With r2SCAN+rVV10, we obtain for Ba2BiO (space group Fd-3m) a principal plasma energy ratio ħω_p,mid/ħω_p,max of 1, a total solar absorptance of a smooth, flat surface of 66 %, a visible light transmittance of a film 200 nm thick of 4 %, a −ε1/ε2 at 555 nm of 0.00, a reflectivity at 555 nm of 13 % and a difference in reflectivity between polarization directions at a wavelength of 555 nm of 0 points.

Calculations on YAg3 (space group Pmmn) with r²SCAN yield an incompressibility of 85 GPa.

With a learned potential, quasi-harmonic to first order, on a structure that the potential relaxed and DFT didn't, we obtain for Ca4PtGa12 (space group Im-3m) an average linear thermal expansion coefficient at room temperature (machine-learning potential) of 20.6 ×10⁻⁶ K⁻¹, a Grüneisen γ (300 K, ML potential) of 1.84, a thermal pressure coefficient αK_T at room temperature (MLIP) of 3.78 MPa/K, an axial thermal expansivity along a at room temperature using a machine-learned force field of 20.6 ×10⁻⁶ K⁻¹, a MLIP-predicted axial thermal expansion coefficient αb at room temperature of 20.6 ×10⁻⁶ K⁻¹ and a linear thermal expansion coefficient αc at room temperature calculated with a machine learning interatomic potential of 20.6 ×10⁻⁶ K⁻¹.

With r²SCAN, we obtain for SmAgBi2 (space group P4/nmm) a modulus of rigidity (G) of 25 GPa and a Young's modulus E of 67 GPa.

Calculations on V3RhN (space group Pm-3m) with r²SCAN yield an incompressibility of 249 GPa.

Calculations on SnSiAs2 (space group R3m) with TASK yield a calculated difference between the minimum direct gap and the fundamental gap with the TASK functional of 0.36 eV.

Calculations on Co2Al4O9 (space group P-3c1) with r²SCAN yield a calculated VBM–CBM gap of 1.9 eV.

With Boltzmann equation in PET-MAD, on a structure that the potential relaxed and DFT didn't, we obtain for In6As4S3 (space group R3) (temperature: 300, grain: 50) an orientationally averaged lattice thermal conductivity κ_lat with grain-boundary scattering (d = 50 nm, T = 300 K, ML potential, BTE) of 1.73 W/mK.